Computed values

Formula	Space group	Case	Theory	Remark	Result
Mo(NO)* → Mo* + NO* on the Mo(110) surface	-	-	harmonic transition-state theory on r2SCAN+rVV10//rev-vdW-DF2	the same calculation in rev-vdW-DF2 missed its lab check on barriers	log10 of the backward rate constant in s⁻¹ (300 °C, per site at unit coverages) 7.3
hexagonal Ru (elemental ruthenium)	P6_3/mmc	foreign Au atom on the (0001) crystal face, unreconstructed, B-type step (close-packed, triangular microfacet) on the vicinal (01-19) surface, mean terrace width 10.5 Å, alternating A and B steps, one Au per 8.1 Å of step edge, Au adatom at an fcc hollow site on the terrace	GGA-PBEsol	-	height above the unrelaxed terrace 2.11 Å; shortest Au-Ru distance 2.67 Å
gaseous Ti(OMe)2(SMe)	-	name: (methanethiolato)dimethoxotitanium	ωB97M-V//ωB97X-D3(BJ)	not checked against measurements	adiabatic electron affinity 0.54 eV
bixbyite diindium trioxide	Ia-3	F_O–N_O pair, charge +1, spin 1/2, about C1 symmetry, nucleus: In with 1 N at 2.11 Å, 4 O at 2.16 to 2.19 Å and 1 F at 2.28 Å, 2.11 Å from the atom with the most spin	r2SCAN on HSE06 geometries	the isotropic part lacks core polarization	isotropic ¹¹⁵In hyperfine coupling a -232 MHz; axial ¹¹⁵In hyperfine coupling b (A∥ = a + 2b) -4.00 MHz
wurtzite-type Al0.67Sc0.33N with zinc substituted on 2.08% and hafnium on 2.08% of the cation sites	-	unstressed, disorder represented by a single Al30Sc16HfZnN48 quasirandom cell	r²SCAN	-	static permittivity perpendicular to c (at fixed strain) 9.61; static permittivity along c (at fixed strain) 13.54
amorphous SiO2 surface with an OH density of 4.1 nm⁻²	-	reaction O-H* + BCl3 → O-BCl2* + HCl (first ligand exchange), lateral cell area of 1.45 nm²	RPBE//r2SCAN+rVV10	not checked against measurements; one patch of a glass that a learned potential made	adsorption energy before reaction (negative if bound) 0.06 eV; reaction energy (from the separated reactants to the separated products) -0.20 eV; reaction energy (from the separated reactants to the separated products, at the best site found) -0.26 eV; reaction energy (from the separated reactants to the adsorbed products, before desorption) -0.17 eV; desorption energy of the gaseous product -0.03 eV
wurtzite AlN	P63mc	Si on Al's site, charge -1, atom: Al with 4 N at 1.90 to 2.00 Å and 1 Si at 2.45 Å, 2.5 Å from the defect	PBEsol ΔSCF on r2SCAN geometries	such values missed their lab check, which had only other elements	core-level Al 2p binding-energy shift (relative to the perfect crystal) -0.84 eV
gas-phase reaction Ir(Me-amd)(CO)2 → Ir(Me-amd)(CO) + CO	-	Me-amd: N,N'-dimethylacetamidinato	PBE0-D3(BJ)	not checked against measurements	bond dissociation enthalpy at 298 K 292.7 kJ/mol; reaction entropy at 298 K and 1 bar 160 J/(mol K)
gaseous Mo(PF3)5⁺	-	doublet, cation of: pentakis(trifluorophosphine)molybdenum	ωB97X-D3(BJ)	-	Hirshfeld charge on the Mo atom 0.14 e; least positive Hirshfeld charge on one trifluorophosphine ligand 0.14 e; most positive Hirshfeld charge on one trifluorophosphine ligand 0.20 e; Hirshfeld spin population on the Mo atom 0.75; lowest Hirshfeld spin population on one trifluorophosphine ligand 0.02; highest Hirshfeld spin population on one trifluorophosphine ligand 0.10
free pair of neutral aluminum and antimony atoms	-	b = 0 trajectory on the lowest electronic state found, as a function of relative translational energy	scalar-relativistic ωB97M-V	not checked against measurements; the basis may hold a barely bound electron too tightly	distance of closest approach (at 3000 eV) 0.3647 Å
disordered RuO2 layer on Ru(0001), with 3.8 OH per nm² (a model of ruthenium's native oxide)	-	reaction MoOCl4 → MoOCl3* + Cl*, 1.57 nm² cell, gas at 10 Pa	transition-state theory on r2SCAN+rVV10	this method missed its lab check on sticking probabilities; a lower path may exist; a structure isn't fully relaxed; includes a rearrangement of the surface; its electronic state is in doubt; one patch of a glass that a learned potential made; with estimated vibrations	log10 of the prefactor of the reaction from the adsorbed state in s⁻¹ (250 °C) 12.8; log10 of the rate constant of the reaction from the adsorbed state in s⁻¹ (250 °C) 2.9
4-layer stack of BN in Ab Bc Ca Ab stacking	-	site letters run upward through the stack, cations lowercase and anions uppercase	DFT-LDA	not checked against measurements	valence band maximum relative to the vacuum above -5.691 eV; conduction band minimum relative to the vacuum above -1.798 eV